SrAg4Au [P-6m2], (21-31) surface / DFT (r2SCAN) / surface energy γ: 0.89 J m-2